DFT results

Crystal & Space group & Case & Theory & Result \\
\hline
TiSiO4(100) surface & Cmmm & 12.6-Å-thick slab & DFT (PBE) & conduction band minimum below the vacuum level 6.21 eV \\
Mg2LaTaO6 & R-3 & - & MACE-MPA-0+D3(BJ) (machine-learned potential) & atomic volume 12.9 Å³ per atom \\